NpO2(IO3)2 (P21/c) by r²SCAN+rVV10 => m_e* (DOS) 11 m₀, conduction band effective density of states N_c at 300 K 9.1e+20 cm^-3, separation between the lowest conduction band and the next one of the same spin 0.00 eV, energy separation to the opposite-spin conduction band minimum 0.52 eV, m_h* (DOS) 30 m₀, hole effective density of states (Nv) at 300 K 4.2e+21 cm^-3
Ta6AlSi (Pm-3) by r²SCAN => imaginary part of the dielectric constant due to interband transitions at 3 eV 16, imaginary part of the dielectric constant due to interband transitions at 5 eV 10
ordered Pt3Ga0.5Al0.5 (P4/mmm) by r²SCAN => mean imaginary dielectric constant ε₂ due to interband transitions at wavelengths of 800 to 2500 nm 23
LaYSn6 (P4/mmm) by r²SCAN => volume-normalized absorption cross section of a small nanosphere in water (400–700 nm) 12 μm²/μm³, volume-normalized absorption cross section of a small nanosphere in water (700–1350 nm) 2.8 μm²/μm³
Ag2HgGeTe2Se2 (Fmm2) by r²SCAN+rVV10 => V_zz at the Te nucleus -45.2 ×10²¹ V/m², η of the EFG at Te 0.96, V_zz at the Se nucleus 28.1 ×10²¹ V/m², η of the EFG at Se 0.28
RbZnAuS2 (Cmme) by r²SCAN with spin–orbit coupling => valence-band spin splitting 0.00 meV, linear spin-splitting coefficient for holes 0.00 eV Å, magnitude of the conduction-band spin splitting 0.00 meV, spin-splitting coefficient α_CB 0.00 eV Å
Hf4CoGa3 (Pmm2) by r²SCAN => V_zz at the Co nucleus 5.00 ×10²¹ V/m², η of the EFG at Co 0.54, modulus of the cobalt nuclear quadrupole coupling e²Qq/h 50.8 MHz, max. NQR freq. (Co) 10.6 MHz
H2PoCl6 (C2/c) by r²SCAN+rVV10 => calculated energy band gap 3.59 eV
Nb3Ru2Ir (Cmmm) by r²SCAN => calculated energy band gap 0.00 eV
Hf6P2S (C2/m) by r²SCAN => CIELAB lightness L* 76, redness (a*) 1, CIELAB b* 3, CIELAB chroma 3
Y6Zn5Sn (Immm) by r²SCAN => maximum ρλ over the transport axes 25.1 ×10⁻¹⁶ Ω m²
Ca2Ir4GeAs3 (P-4m2) by r²SCAN => n(Ir 5d) per atom summed over filled states 8.1, barycentre of the filled part of the Ir 5d band referenced to the Fermi energy -3.28 eV, n(Ge 4s) per atom summed over filled states 1.5, barycentre of the filled part of the Ge 4s band referenced to the Fermi energy -9.50 eV, n(Ge 4p) per atom summed over filled states 2.9, barycentre of the filled part of the Ge 4p band referenced to the Fermi energy -4.18 eV